formula	symmetry	system	functional	remark	result
saddle point for the gas-phase SiF2(OH)2 + H2O → SiF(OH)3 + HF protonolysis reaction	-	singlet-state reaction	ωB97X-D3(BJ)	-	d(H–F) of the forming bond 1.29 Å; Mayer bond order of the developing hydrogen–fluorine bond 0.32
AlSb	F-43m	under uniaxial tension along [111], all other stress components relaxed	r²SCAN	-	min. Al-Sb distance at max. stress (neighbors defined at zero strain) 2.7 Å; maximum Al–Sb bond length at peak stress (bonds as defined in the unstrained crystal) 3.11 Å
α-cristobalite SiO2(101) surface with 4.9 single silanol groups per nm²	-	band of the rock of CH3 bonded to N (the 2nd highest in wavenumber of 3 such; 3 modes per cell) at the reacting site after the step Mg-O-H* + Hf(NMe2)4 → Mg-O-Hf(NMe2)3* + HNMe2 (earlier: MgCp2 binds at O-H and loses Cp as CpH, then H2O replaces the grafted group's Cp with OH, releasing CpH), simulation cell of 1.6 nm²	GGA-PBEsol	not checked against measurements; the product may have lower forms; rough, from few k-points	IR band intensity per simulation cell (sum over both field directions parallel to the surface) 8.0 km/mol
elementary step hfac* + N2H4* → H(hfac)* + NH2NH* over Ir(100)	-	Hhfac: hexafluoroacetylacetone (enol), hfac: hexafluoroacetylacetonate	harmonic transition-state theory on optB88-vdW//rev-vdW-DF2	the same calculation in rev-vdW-DF2 missed its lab check on barriers	log10 k_fwd (s⁻¹ per site, unit coverages) at 200 °C 9.9; log10 k_fwd (s⁻¹ per site, unit coverages) at 300 °C 10.3; log10 k_fwd (s⁻¹ per site, unit coverages) at 400 °C 10.6; log10 kb (s⁻¹ per site, unit coverages) at 300 °C 8.9
Nb3Al	Pm-3n	free-standing 1.76 nm thick (100) film, 13 atomic layers, both faces Al/Nb-terminated, 300 K, current along the less conductive in-plane <100> axis	RPBE on rescaled r²SCAN geometries	not checked against measurements; functionals differ widely on its moments	width-normalised ballistic conductance for a chemical potential shift of -0.2 eV 10.3 G₀/nm; width-normalised ballistic conductance for a chemical potential shift of -0.1 eV 9.91 G₀/nm; width-normalised ballistic conductance for a chemical potential shift of +0.1 eV 9.25 G₀/nm; width-normalised ballistic conductance for a chemical potential shift of +0.2 eV 10.2 G₀/nm
bare anatase TiO2(101)	-	intact adsorbed hexafluorobutadiene, coverage 0.86 per nm²	r²SCAN on r²SCAN+rVV10 geometries	at best metastable, as a reacted form is lower	ΔE_vac (adsorbate-covered minus adsorbate-free surface) -0.62 eV
amorphous In-Ga-Zn oxide (In:Ga:Zn = 3:2:1)	-	O atom (bonded to 1 In, 2 Ga and 1 Zn; 3.59 Å from the defect) at interstitial H (charge +1; as a hydroxyl; nearest metals Ga at 2.4 Å, In at 2.6 Å, Ga at 2.7 Å, Ga at 3.1 Å and Ga at 3.2 Å)	HSE06 on r²SCAN geometries	such values missed their lab check; a learned potential made the glass; includes a lasting rearrangement of the glass; the sign means little, as η is near 1	C_Q(¹⁷O) 3.42 MHz
amorphous In-Ga-Zn oxide (In:Ga:Zn = 5:1:3)	-	O atom (neighbours Zn at 1.92 Å (which has 4 O), Zn at 2.06 Å (4 O), In at 2.13 Å (5 O), In at 2.37 Å (6 O); 2.03 Å from the defect) at an O vacancy (charge +2; the missing O was bonded to 1 In and 3 Zn; nearest metals Zn at 2.2 Å, In at 2.2 Å, Zn at 2.3 Å, Zn at 2.3 Å and In at 2.8 Å)	LAK on r²SCAN geometries	such values missed their lab check; a learned potential made the glass	C_Q(¹⁷O) 2.04 MHz; η (EFG) 0.22
CHOH adsorbed on the (10-15) surface of ruthenium precovered with 1.2 dmpd per nm²	-	1.69 nm² cell, dmpd: 2,4-dimethylpentadienyl	rev-vdW-DF2	-	net charge of the adsorbed species by Bader analysis -0.31 e; adsorption-induced work function change 0.08 eV; highest-frequency harmonic mode of the adsorbate 3322 cm^-1
alpha-Al2O3	-	complex of a Cl substitutional on O and a Cl substitutional on O (Cl_O–Cl_O), charge +1, spin 1/2, about C1 symmetry, nucleus: Al with 6 O at 1.93 to 2.01 Å, 2.63 Å from the atom with the most spin	PBEsol on HSE06 geometries	this charge is never the stable one; the isotropic part lacks core polarization	²⁷Al isotropic hyperfine coupling constant 245 MHz; ²⁷Al dipolar hyperfine coupling b (A∥ = a_iso + 2b) 13.4 MHz
HfSiO4	I41/amd	Al on Si's site next to Ti on Hf's site, charge +2, spin 3/2, about C1 symmetry, nucleus: O with 1 Al at 1.81 Å and 2 Hf at 2.20 to 2.37 Å, with the most spin	r²SCAN on HSE06 geometries	in a test radical the isotropic part was over 25% off the all-electron value	isotropic hyperfine interaction with the oxygen-17 nucleus -27.9 MHz; uniaxial hyperfine constant b of the oxygen-17 nucleus (A∥ = a + 2b) -35.5 MHz
HfZrO4	Pc	C on O's site next to Ga on Hf's site, polar orthorhombic phase, Hf and Zr in alternate (001) planes, charge +1, on the O site with 2 Hf at 2.12 to 2.24 Å and 2 Zr at 2.15 to 2.26 Å	r²SCAN	such values missed their lab check	O 1s XPS binding energy shift from the pristine host (initial-state approximation, one atom 3.0 Å away from the defect center) 0.10 eV; initial-state O 1s BE shift vs. pristine bulk (one atom at 3.3 Å from the defect center, lower-valued of 2 distinct environments there) 0.19 eV; initial-state ΔEB(O 1s) w.r.t. perfect crystal (one atom at r = 3.3 Å from defect center, higher-valued of 2 site types at this r) 0.31 eV; O 1s XPS binding energy shift from the pristine host (initial-state approximation, one atom 3.4 Å away from the defect center) 0.10 eV; O 1s XPS binding energy shift from the pristine host (initial-state approximation, one atom 5.0 Å away from the defect center) 0.32 eV
Ir self-diffusion along the coincidence interface of Ir(111) with bcc Ta(110)	-	commensurate 6:5 supercell, rotated 19.5°, with Ta strained 0.8%/-1.3%	r²SCAN	this method missed its lab check; an idealized interface; metastable, as the host can rebuild around the defect	Q along [-101] (formation + migration) 2.91 eV; Q along [1-21] (formation + migration) 2.99 eV
gaseous LaCp2(SiH3)	-	name: bis(cyclopentadienyl)(silyl)lanthanum	binary-encounter-Bethe (BEB) theory on G0W0 levels//ωB97X-D3(BJ)	not checked against measurements	total electron ionization cross section at 50 eV 35.2 Å²; total electron ionization cross section at 70 eV 36.1 Å²; total electron ionization cross section at 100 eV 34.2 Å²; total electron ionization cross section at 200 eV 26.2 Å²; total electron ionization cross section at 500 eV 15.0 Å²; total electron ionization cross section at 1000 eV 8.97 Å²
Si adatom on Pd2Si(11-20) (Fe2P-type, Pd-terminated)	-	lowest-energy termination, no surface reconstruction	r²SCAN + transition-state theory with r²SCAN vibrations	this method missed its lab check on pure metals' adatoms; the vibrations may not be converged with the k-points; a lower path may exist; no saddle was resolved above the path's highest minimum; the saddle point is unconfirmed; this ideal face wouldn't be stable in equilibrium; the crystal distorts easily, so it may depend on the cell; may be far off, as the crystal is nearly unstable	decimal logarithm of the defect diffusivity in cm²/s for surface migration across [001] at 300 °C -10.4; log10 of the surface-layer thickness–diffusivity product for mass transport (δD, cm^3 s^-1), 100 °C, across [001], at exact stoichiometry -32.4; log10 of the surface-layer thickness–diffusivity product for mass transport (δD, cm^3 s^-1), 300 °C, across [001], at exact stoichiometry -26.6; log10 of the surface-layer thickness–diffusivity product for mass transport (δD, cm^3 s^-1), 400 °C, across [001], at exact stoichiometry -25.1
V_O near the a-HfO2/a-Al2O3 interface	-	1.9 angstroms inside the Al2O3 (amorphous) from interface 1	HSE	one site in one model; a metastable level; this method missed its lab check	+1/0 trap level above the valence band edge of amorphous HfO2 3.45 eV